Calculated properties

With HSE06, we obtain for Au on Ge's site in diamond-cubic Ge (Fd-3m) (at the measured lattice, charge -2, spin 1/2, about Cs symmetry, nucleus: Ge with 4 Ge at 2.45 to 2.46 Å, 4.05 Å from the atom with the most spin, mean of 2 alike) (remark: sensitive to the k-mesh; the isotropic part lacks core polarization) an isotropic ⁷³Ge hyperfine constant of -11.0 MHz and a b(⁷³Ge) (hyperfine tensor with A∥ = a + 2b) of -1.88 MHz. Calculations on a Ga-for-Si substitution complexed with the H interstitial ($\mathrm{Ga_{Si}}$–$\mathrm{H_{i}}$) in zinc blende SiGe (an ordered alloy, charge -1, spin 1/2, about Cs symmetry, nucleus: Ge with 4 Si at 2.39 to 2.40 Å, 5.8 Å from the atom with the most spin, mean of 2 alike) with r2SCAN on HSE06 geometries (remark: this charge is never the stable one; probably depends on the cell's size; the isotropic part lacks core polarization) yield an isotropic ⁷³Ge hyperfine constant of -16.8 MHz and a b(⁷³Ge) (hyperfine tensor with A∥ = a + 2b) of -0.26 MHz. With DD-PBE0 on HSE06 geometries, we obtain for a P-for-Ge substitution complexed with an Y-for-Ge substitution ($\mathrm{P_{Ge}}$–$\mathrm{Y_{Ge}}$) in α-quartz germania (No. 152) (charge +1, spin 1/2, about C1 symmetry, nucleus: Ge with 4 O at 1.71 to 1.77 Å, 4.04 Å from the atom with the most spin) (remark: a lower, rearranged state exists; the isotropic part lacks core polarization) an isotropic ⁷³Ge hyperfine constant of 0.78 MHz and a b(⁷³Ge) (hyperfine tensor with A∥ = a + 2b) of -0.05 MHz.